Calculated properties

| Formula | Symmetry | Method | Longitudinal sound speed in the polycrystalline material [km/s] | Polycrystalline transverse sound velocity [km/s] | Debye characteristic temperature from elastic data [K] |
|---|---|---|---|---|---|
| Mo6CoCu | Pm-3 | MACE-MPA-0 (machine-learned potential) | 6.288 | 3.059 | 415.7 |